r2SCAN meta-GGA predicts that trigonal Cr3SnC6SbTe2 (P3m1, no. 156) has a density of 4.95 g/cm³, an energy above competing phases of 66 meV/atom, a cohesive energy of 5.20 eV/atom and a states at Fermi level of 0.22 per eV per atom.